Calculated properties

Formula, Space group, Functional, Result
Nb2CN, P-6m2, PBEsol, room-temperature resistivity 18.7 μΩ-cm
KBaNbO4, P4/nmm, r2SCAN, optical dielectric constant calculated with r2SCAN 4.10